DFT results

## triclinic Cu₅GePt₄ in P-1, no. 2, (001) surface plane, film 11.5 angstroms in thickness
r²SCAN results
WF: 4.94 eV

## cubic F₆PdSb in Fm-3m, no. 225, bismuth atom occupying an antimony lattice site (Bi_Sb), substituted fraction x = 1/4
MACE-MPA-0 (machine-learned potential) results
ΔE_sub: 0.22 eV

## trigonal C₂CrMo in P-3m1, no. 164, neutral chromium vacancy (V_Cr) (site 2 of 2), supercell size: 32 atoms, reference: pure elements
r2SCAN+rVV10 results
formation energy: 4.44 eV

## tetragonal AuCuIn in I4mm, no. 107
HSE06 results
DOS near E_F (about ±0.4 eV): 0.243 states/eV per atom

## hexagonal Cu₂Si in P-62m, no. 189, (10-10) surface plane, film 4.0 angstroms in thickness
HSE06 results
remark: doubtful: it includes the strain energy of another functional's geometry
γ_surf: 1.14 J/m²

## orthorhombic AsGa₂In₃Sb₄ in Imm2, no. 44, (100) surface plane, film 6.7 angstroms in thickness
HSE06 results
E_vac − E_VBM: 4.88 eV

## orthorhombic F₅Rb₂Sb in Cmcm, no. 63, (001) surface plane, film 13.6 angstroms in thickness
r²SCAN results
conduction band minimum below the vacuum level: 1.40 eV

## orthorhombic Co₆Ga₅Hf in Cmmm, no. 65, (010) surface plane, film 12.2 angstroms in thickness
HISS results
remark: doubtful
DOS near E_F (about ±0.2 eV): 0.253 states/eV per atom
near-E_F spin polarization: -12.93 %